We ran r2SCAN on Ba3MgRu2O9 (space group P63/mmc) (remark: without LO-TO splitting) and found that its highest zone-center phonon is 766 cm⁻¹.

We ran r2SCAN on monoclinic W2InNaO8 (space group #13) and found that its electronic permittivity is 4.00, its ionic permittivity is 7.84, its refractive index is 2.00, its birefringence is 0.238, its reflectance below the gap is 0.111 and its electronic polarisability is 17.7 Å³ per formula unit.